HSE06-D3(BJ)//r²SCAN+rVV10 predicts that bis(ethylcyclopentadienyl)ruthenium adsorbed on a full inhibitor layer of HCOOH (bound by HCOOH + NH2* → CHO2* + NH3; 4.3 per nm²) on non-crystalline Si3N4 with 4.3 surface NH2 and 4.3 surface NH per square nanometer (1.16 nm² surface unit cell) (remark: not checked against measurements; one patch of a glass that a learned potential made; the slab has a lower form) has a molecular adsorption energy (negative if bound) of -1.17 eV.
optB88-vdW//r²SCAN+rVV10 gives trimethylgallium adsorbed on a full inhibitor layer of butanethiol (bound by BuSH → C4H9S* + ½ H2; 5.9 per nm²), less one molecule per cell, on clean Mo(110) (1.54 nm² surface unit cell) (remark: not checked against measurements) a molecular adsorption energy (negative if bound) of -0.55 eV.
RPBE//r²SCAN+rVV10 gives bis(ethylbenzene)molybdenum adsorbed on TiN(100) (clean surface) (1.16 nm² surface unit cell) (remark: not checked against measurements; a structure isn't fully relaxed) a molecular adsorption energy (negative if bound) of 0.67 eV.
optB88-vdW//r²SCAN+rVV10 gives tetrakis(dimethylamido)hafnium adsorbed on a full inhibitor layer of 3-hexyne (bound by hexyne → C6H9* + ½ H2; 3.2 per nm²) on clean Ru(0001) (1.57 nm² surface unit cell) (remark: not checked against measurements) a molecular adsorption energy (negative if bound) of -1.07 eV.
r²SCAN+rVV10 gives bis(cyclopentadienyl)cobalt adsorbed on amorphous SiO2 with 4.1×10¹⁴ OH/cm² (1.45 nm² surface unit cell) (remark: not checked against measurements; one patch of a glass that a learned potential made; the slab has a lower form) a molecular adsorption energy (negative if bound) of -0.90 eV.
r²SCAN+rVV10 gives H2 adsorbed on a full inhibitor layer of methanesulfonic acid (bound by MeSO3H → CH3SO3* + ½ H2; 5.4 per nm²) on clean Cu(111) (1.48 nm² surface unit cell) (remark: this method missed its lab check on layers' densities and losses) a molecular adsorption energy (negative if bound) of -0.01 eV.
r²SCAN+rVV10 predicts that H2 adsorbed on amorphous Al2O3 with 7.2 OH per nm², carrying the product of O-H* + Ru(PhEt)(Et-chd) → O-Ru(PhEt)(Et-chd·H)* (1.11 nm² cell) (remark: not checked against measurements; one patch of a glass that a learned potential made; the slab has a lower form) has a molecular adsorption energy (negative if bound) of -0.11 eV.
rev-vdW-DF2//r²SCAN+rVV10 gives MoCl5 adsorbed on a full inhibitor layer of bis(dimethylamino)dimethylsilane (bound by SiMe2(NMe2)2 → SiC6H17N2* + ½ H2; 1.2 per nm²), less one molecule per cell, on clean Pt(111) (1.67 nm² surface unit cell) (remark: not checked against measurements; its electronic state is in doubt) a molecular adsorption energy (negative if bound) of -2.94 eV.
rev-vdW-DF2//r²SCAN+rVV10 gives bis(cyclopentadienyl)dimethylhafnium adsorbed on a full inhibitor layer of acetylacetone (enol) (bound by Hacac → C5H7O2* + ½ H2; 2.7 per nm²), less one molecule per cell, on clean W(110) (1.48 nm² surface unit cell) (remark: not checked against measurements) a molecular adsorption energy (negative if bound) of -1.59 eV.
rev-vdW-DF2//r²SCAN+rVV10 gives BCl3 adsorbed on buckled-dimer p(2×2) phase of the clean (100) face of germanium (1.28 nm² surface unit cell) (remark: this method missed its lab check on desorption; the adsorbed molecule has a nearly broken bond) a molecular adsorption energy (negative if bound) of -0.79 eV.
rev-vdW-DF2//r²SCAN+rVV10 gives HfCl4 adsorbed on θ-TaN(0001), with a full layer of NH in the places of the next N (0.89 nm² surface unit cell) (remark: not checked against measurements; its electronic state is in doubt) a molecular adsorption energy (negative if bound) of -1.15 eV.
RPBE//r²SCAN+rVV10 gives (dimethylamino)trimethylsilane adsorbed on clean NiSi(010) facet (space group No. 62 in the Pnma setting, shortest lattice vector b) (1.13 nm² surface unit cell) (remark: not checked against measurements; the slab has a lower form) a molecular adsorption energy (negative if bound) of 0.30 eV.
r²SCAN+rVV10 predicts that H2 adsorbed on Si(100)-(2×1), with one H on each dimer atom, carrying the product of Mo(CO)6 → Mo(CO)5* + CO (1.18 nm² surface unit cell) (remark: not checked against measurements) has a molecular adsorption energy (negative if bound) of -0.06 eV.
optB88-vdW//r²SCAN+rVV10 predicts that butanoic acid adsorbed on amorphous HfO2 with 6.7×10¹⁴ OH/cm² (1.19 nm² surface unit cell) (remark: not checked against measurements; one patch of a glass that a learned potential made) has a molecular adsorption energy (negative if bound) of -1.56 eV.
r²SCAN+rVV10 gives tetrakis(dimethylamido)hafnium adsorbed on a full inhibitor layer of (dimethylamino)trimethylsilane (bound by SiMe3(NMe2) + H* → SiC3H9* + C2H7N; 3.0 per nm²), less one molecule per cell, on hydroxylated m-ZrO2(-111), bridging OH coverage 4.5 nm⁻² (1.33 nm² surface unit cell) (remark: not checked against measurements; includes a rearrangement of the surface) a molecular adsorption energy (negative if bound) of -0.87 eV.